Simulation summary

trigonal Tl₄MoO₅ [P31c, No. 159] was studied in r2SCAN meta-GGA, where its computed least direct gap equals 2.79 eV.

monoclinic BaAl₂Se₂S₂ [C2, No. 5] was studied in HSE06 hybrid DFT, where its energy of formation equals -1.6 eV/atom.

Mn3RhPt4 [I4/mmm] was studied in r2SCAN meta-GGA, where its density equals 14.87 g/cm³, its energy above competing phases equals 22 meV/atom, its cohesive energy equals 5.32 eV/atom and its states at Fermi level equals 0.52 per eV per atom.

monoclinic EuPSe₃ [P2₁/c, No. 14] was studied in r2SCAN meta-GGA, where its largest atomic moment equals 6.88 μB, its magnetisation equals 0.62 T and its lead of parallel spins over the best other order equals 1 meV per magnetic atom.

Within r2SCAN meta-GGA, monoclinic K₂InH₂(BH₄) [P2₁/c, No. 14] is found to have a volume of 17 Å³/atom.

hexagonal LaPd₃Pt₂ [P6₂22, No. 180] was studied in r2SCAN meta-GGA, where its volume equals 18 Å³/atom.

Within DFT (PBE), ZrTiGe [I4/mmm] is found to have a density of 6.43 g/cm³, an energy above competing phases of -56 meV/atom, a cohesive energy of 5.81 eV/atom and a states at Fermi level of 0.94 per eV per atom.

Within r2SCAN meta-GGA, monoclinic NiCo₃FeSe₅ [C2, No. 5] is found to have an energy of formation of -0.3 eV/atom.

Within r2SCAN+rVV10, hexagonal beryllium metaphosphate (BeP₂O₆) [P6₂22, No. 180] is found to have a density of 1.32 g/cm³, an energy above competing phases of 73 meV/atom and a cohesive energy of 5.58 eV/atom.

V2MoO8 [C2/m] was studied in HSE06 hybrid DFT, where its computed least direct gap equals 1.81 eV.

orthorhombic ZnNi₂O₄ [Imma, No. 74] was studied in r2SCAN+U, where its density equals 5.76 g/cm³ and its energy above competing phases equals 65 meV/atom.

Within r2SCANh, monoclinic silver monoxide (AgO) [P2₁/c, No. 14] is found to have a computed least direct gap of 1.07 eV and a density of 7.60 g/cm³. Experiment gives AgO (P21/c) a density of 7.4 g/cm³ (pycnometer).

orthorhombic Zr₃Ta₂Os₂Ir₃ [Immm, No. 71] was studied in DFT (PBE), where its shear modulus equals 72 GPa and its Young's modulus equals 195 GPa.

Within r2SCAN meta-GGA, tetragonal Ti₂Nb₂Ga [I4/mmm, No. 139] is found to have a largest atomic moment of 0.68 μB, a magnetisation of 0.25 T, a size of the spin polarisation at Fermi level of 19 % and a lead of parallel spins over the best other order of 6 meV per magnetic atom.

Within HSE06 hybrid DFT, tetragonal LiCu₂SbS₄ [I4̄, No. 82] is found to have a volume of 20 Å³/atom.

Within r2SCAN+U, cubic Li₂NbV₃O₈ [P4₃32, No. 212] (element: Li) is found to have a mean binding energy of Li in the voids of 0.98 eV per atom, a mean voltage on filling with Li of 0.98 V, a swelling on filling with Li of 0.5 %, a Li atoms taken up per formula unit of 0.25 and an energy above rivals once filled with Li of 35 meV per atom.

Within r2SCAN meta-GGA, hexagonal TiMn₆Ga₂Ge₄ [P6/mmm, No. 191] is found to have a volume of 14 Å³/atom.

Within DFT (PBE), triclinic LiTaW₃B₅ [P1̄, No. 2] is found to have a density of 12.69 g/cm³, a cohesive energy of 7.04 eV/atom and a states at Fermi level of 0.24 per eV per atom.

TaMnCo2As2 [P-4m2] was studied in DFT (PBE), where its density equals 9.20 g/cm³, its energy above competing phases equals 17 meV/atom, its cohesive energy equals 4.98 eV/atom and its states at Fermi level equals 0.35 per eV per atom.

rhombohedral BaSc₂S₄ [R3̄m, No. 166] was studied in DFT (PBE), where its energy of formation equals -2.0 eV/atom.

FeCoAl2 [I4/mmm] was studied in r2SCAN meta-GGA, where its bulk modulus equals 157 GPa.

tetragonal CaB₂C₂ [I4/mcm, No. 140] was studied in HSE06 hybrid DFT, where its computed least direct gap equals 1.67 eV, its density equals 2.70 g/cm³ and its energy above competing phases equals -61 meV/atom.

Within r2SCAN meta-GGA, orthorhombic YOsIrB₂ [F222, No. 22] (no spin) is found to have a density of 11.21 g/cm³, a cohesive energy of 7.07 eV/atom and a states at Fermi level of 0.212 per eV per atom.

orthorhombic FeGeO₃(OH) [Pmn2₁, No. 31] was studied in r2SCAN+U, where its density equals 5.24 g/cm³ and its energy above competing phases equals 29 meV/atom.

Within DFT (PBE), hexagonal LiWN₂ [P6₃/mmc, No. 194] is found to have a volume of 10 Å³/atom.

Within HSE06 hybrid DFT, trigonal AgRhP₂S₆ [P3̄1c, No. 163] is found to have a computed least direct gap of 1.77 eV.

Within r2SCAN+rVV10, orthorhombic As₂PoTe₂ [Pnma, No. 62] is found to have an energy of formation of 0.1 eV/atom.

Within r2SCAN meta-GGA, tetragonal V₆FeP [I4/mmm, No. 139] is found to have a density of 6.47 g/cm³, an energy above competing phases of 112 meV/atom, a cohesive energy of 4.81 eV/atom and a states at Fermi level of 0.51 per eV per atom.

Within r2SCAN meta-GGA, hexagonal TlYI₄ [P6̄2m, No. 189] is found to have a net moment of 0.0 μB/atom.

Within r2SCAN meta-GGA, hexagonal HfPtAl [P6₃mc, No. 186] is found to have a volume of 18 Å³/atom.

orthorhombic MnOF [Pmn2₁, No. 31] was studied in r2SCAN+U, where its volume equals 11 Å³/atom.

hexagonal Sc₄ZnGa [P6̄m2, No. 187] was studied in r2SCAN meta-GGA, where its energy of formation equals -0.4 eV/atom.